Computed values

PBEsol+DMFT predicts that orthorhombic Pd₅Ta (space group Cmmm, #65) has a maximum dynamically screened moment of a d shell in the paramagnetic state of 0.011 Bohr magnetons, a maximum equal-time d-shell moment of 0.748 Bohr magnetons and a mass enhancement m*/m of 1.024.
PBEsol+DMFT predicts that rhombohedral InPd (space group R3̄m, #166) has a maximum dynamically screened moment of a d shell in the paramagnetic state of 0.020 Bohr magnetons, a maximum equal-time d-shell moment of 0.660 Bohr magnetons and a mass enhancement m*/m of 1.013.